First-principles data

Within rev-vdW-DF2, the reaction Al(CH3CH(CH2)CH3)2* + Co(tmeda)Cl2* → Al(CH3CH(CH2)CH3)2Cl* + Co(tmeda)Cl* on Al/Co-terminated CoAl(110) (tmeda: tetramethylethylenediamine) (remark: this method missed its lab check; close to its periodic image, so may depend on the cell's size; no saddle, as the path falls straight to the products; the top lies below the separated reactants or products) is found to have a barrier along the proposed path, relative to the separately adsorbed reactants of -0.48 eV. Within r2SCAN+rVV10, tetragonal ZrO$_{2}$:Ga,Nb (P42/nmc, 12.5% Ga and 12.5% Nb relative to all cations) (stress-free, one quasi-random Zr24Ga4Nb4O64 cell) (remark: this method missed its lab check; the tetragonal cell is distorted, and is tetragonal only on average; the cell is held, and may deform if free; linear only in small fields) is found to have a mean static relative permittivity at constant strain of 55.0, a lowest principal clamped static permittivity ε^S of 18.9, an intermediate principal component of the static permittivity tensor (clamped) of 51.7 and a largest principal static dielectric constant at fixed strain of 94.3. Mo(CO)6 adsorbed on a full inhibitor layer of hexafluoroacetylacetone (enol) (bound by Hhfac + NH2* → C5HO2F6* + NH3; 1.7 per nm²), less one molecule per cell, on amorphous Si$_{3}$N$_{4}$, surface groups: 4.3 NH$_{2}$/nm² + 4.3 NH/nm² (1.16 nm² cell, gas at 10 Pa) was studied in transition-state theory on HSE06-D3(BJ)//r2SCAN+rVV10 (remark: not checked against measurements; one patch of a glass that a learned potential made; the slab has a lower form; with estimated vibrations), where its log10 θ$_{eq}$ of the intact molecule at 250 °C, neglecting reactions equals -6.3. Within B2GP-PLYP-D3(BJ)//ωB97X-D3(BJ), gaseous BH3(OH2) (name: aquatrihydridoboron) (remark: not checked against measurements; the ion is at best metastable; a dipole-bound anion wouldn't show in this basis) is found to have an adiabatic electron affinity (AEA) with the anion as a loose complex of fragments of -0.01 eV. perovskite BaTiO$_{3}$ with 2 Y substituting for Ba and 1 Ba vacancy per 8 formula units (lowest arrangement found, stress-free, space group P4mm, pseudocubic axes a ≤ b ≤ c) was studied in DFT (PBEsol) (remark: the same calculation in PBEsol on the r2SCAN+rVV10 structure missed its lab check; functionals give different forms of the perovskite cell), where its electronic dielectric constant along a equals 5.85, its bb component of the electronic dielectric tensor equals 5.85 and its optical dielectric constant along the c axis equals 4.97. Within rev-vdW-DF2, the decomposition of surface-bound Pt(CH$_{2}$CHCH$_{2}$) to surface-bound Pt(CH$_{2}$CHCH) and hydrogen adatom on Pt(111) (remark: the barrier may be too low, as DFT didn't follow the whole path) is found to have a r(C···H) of the scissile bond in the transition structure of 1.49 Å, a rigid-slab imaginary frequency at the first-order saddle point, given as a positive number of 694 cm-1, a net Bader charge of the adsorbate at the transition state of 0.14 e and a zero-point energy contribution to the forward activation barrier of -0.14 eV. Within LAK on r2SCAN geometries, an O atom (bonded to 2 In and 2 Zn; 3.31 Å from the defect) at an O vacancy (charge +2; the missing O was bonded to 2 In and 1 Zn; nearest metals In at 2.1 Å, In at 2.4 Å, Zn at 2.7 Å, Ga at 3.1 Å and Zn at 3.4 Å) in amorphous multicomponent oxide with In, Ga and Zn cations in a mole ratio of 2:1:2 (remark: such values missed their lab check; a learned potential made the glass) is found to have an electric quadrupole coupling constant C_Q of the O-17 nucleus of -4.21 MHz. An S atom (bonded to H and C, and to Ru of the surface; donating an H bond to O) of intact adsorbed EtSH on (0001) face of ruthenium with 25% of its hcp hollows filled by oxygen in a 2×2 superstructure (coverage 0.99 per nm²) was studied in r2SCAN ΔSCF on r2SCAN+rVV10 geometries (remark: not checked against measurements), where its core-level S 2p3/2 binding-energy shift (relative to S bonded to H and C in gaseous EtSH, after adding the adsorbate-free surface's work function) equals -0.69 eV, its initial-state part of the S 2p3/2 shift (relative to S bonded to H and C in gaseous EtSH, after adding the adsorbate-free surface's work function) equals 2.25 eV and its final-state (screening) part of the S 2p3/2 shift (relative to S bonded to H and C in gaseous EtSH, after adding the adsorbate-free surface's work function) equals -2.94 eV. Within RPBE//rev-vdW-DF2, the reaction SiN(C(CH3)(NCH(CH3)2))(CH(CH3)2)* → iPr-amd* + Si* on Co/Si-terminated CoSi(100) (iPr-amd: N,N'-diisopropylacetamidinate) (remark: no saddle, as the path falls straight to the products) is found to have a proposed-path barrier height above the adsorbed initial state of 0.51 eV. An interstitial H atom in monoclinic zirconia (No. 14) (charge 0, spin 1/2, about C1 symmetry, nucleus: O with 4 Zr at 2.15 to 2.26 Å, 3.88 Å from the atom with the most spin) was studied in r2SCAN on HSE06 geometries (remark: this charge is never the stable one), where its ¹⁷O NQCC equals -0.54 MHz and its net spin within the atom's Voronoi cell equals 0.029 electrons. Within optB88-vdW//rev-vdW-DF2, MoCl adsorbed on Si-terminated hexagonal MoSi2(10-11) (remark: the same calculation in rev-vdW-DF2 missed its lab check) is found to have an E$_{form}$ (ref. Mo(s), HCl(g), H$_{2}$(g)) of -1.11 eV. the gas-phase dissociation VCl3(OEt)⁺ → VCl2(OEt)⁺ + Cl was studied in ωB97M-V//ωB97X-D3(BJ) (remark: not checked against measurements), where its D(0 K) equals 2.82 eV. Within r2SCAN meta-GGA, a substitutional Mn impurity at the Ga site in α-gallium oxide is found to have a Mn–O nearest-neighbour bond length for charge +3 of 1.73 Å, an off-centre displacement of the Mn atom at charge +3 of 0.08 Å, a Mn–O nearest-neighbour bond length for charge +2 of 1.81 Å, an off-centre displacement of the Mn atom at charge +2 of 0.09 Å, a Mn–O nearest-neighbour bond length for charge +1 of 1.88 Å and an off-centre displacement of the Mn atom at charge +1 of 0.12 Å. The reaction Mo(MeCp)(CO)2(NO) → O* + C8H7MoNO2* (Mo(MeCp)(CO)2(NO) = dicarbonyl(methylcyclopentadienyl)(nitrosyl)molybdenum) on bare Cu(111) (0.88 nm² cell) was studied in r2SCAN+rVV10, where its Bader charge of the reacting Cu atom at the transition state equals 0.28 e, its Bader charge of the reacting N atom at the transition state equals -0.78 e and its Bader charge of the reacting O atom at the transition state equals -0.80 e. the gas-phase ion-pair formation e⁻ + SiF(NHMe) → SiF⁻ + NHMe⁺ (rearranged) + e⁻ was studied in ωB97M-V//ωB97X-D3(BJ) (remark: not checked against measurements), where its 0 K thermochemical limit for the reaction equals 9.64 eV. A Ga atom (neighbours O at 1.80, 1.83 and 1.90 Å; nearest metal In at 2.95 Å; 1.83 Å from the defect) with the most spin in its sphere at an O vacancy (charge +1; the missing O was bonded to 2 In and 1 Ga; nearest metals Ga at 1.8 Å, In at 2.0 Å, In at 2.5 Å, Ga at 3.5 Å and In at 3.5 Å) in amorphous InGaZnO4 (cooled at 270 K/ps) was studied in HSE06 on r2SCAN geometries (remark: not checked against measurements; a learned potential made the glass; this method's Ga and In couplings were 30 to 70% too small in two measured radicals; the isotropic part lacks core polarization; this form is never the stable one in HSE06), where its isotropic component of the ⁶⁹Ga hyperfine coupling tensor equals 2190 MHz, its smallest-magnitude principal value of the ⁶⁹Ga hyperfine tensor equals 2116 MHz, its intermediate-magnitude principal component of the gallium-69 hyperfine interaction equals 2119 MHz and its ⁶⁹Ga hyperfine coupling A$_{zz}$ (largest-magnitude principal value) equals 2337 MHz.